When PmHg2Te [Cmcm] is calculated with r2SCAN+rVV10, the bulk modulus is 60 GPa.
When Y2NiZnSi2 [Pmm2] is calculated with r²SCAN, the bulk modulus is 101 GPa.